DFT results

We ran RPBE on a germanium dangling bond with two Si back-bonds and one Ge back-bond near the SiO₂/Si₀.₂₅Ge₀.₇₅(001) interface, Si₀.₂₅Ge₀.₇₅ relaxed (0.9 Å into the Si0.25Ge0.75 from interface 1, total charge 0, reaction: among the atoms of Ge• + HCl, a step that breaks Cl-H and forms Ge-H and Si-Cl) (remark: one path at one site in one model; only one step of a longer route, starting from an intermediate; not checked against measurements) and found that its ΔE_IS vs. DB⁰ + HCl(g) is 0.86 eV.

We ran LC-ωPBE on an In dangling bond (backed by two P and one O) near the interface of Al2O3 on In-terminated InP(001) (0.5 Å into the InP from interface 1, the upper cation-terminated (001) face of InP against Al2O3, total charge 0, reaction: In• + HCl → In-Cl + H) (remark: one path at one site in one model; the released atom ends up bonded, not free; not checked against measurements) and found that its ΔE_IS vs. DB⁰ + HCl(g) is -0.08 eV.

We ran r²SCAN+rVV10 on a Ge3≡Ge• dangling bond near the GeO₂/Ge(001) interface (0.9 Å into the Ge from interface 1, total charge 0, reaction: Ge• + HCl → Ge-Cl + H) (remark: one path at one site in one model; an end point may not be fully relaxed; may include a change elsewhere in the stack; not checked against measurements) and found that its ΔE_IS vs. DB⁰ + HCl(g) is 0.08 eV, its E_TS − E(DB⁰) − E(HCl, gas) is 1.56 eV, its final-state energy, E_FS, with the bare neutral dangling bond and HCl in the gas phase as the energy zero is 1.29 eV and its ΔE_rxn (separated reactants → separated products) is 1.46 eV.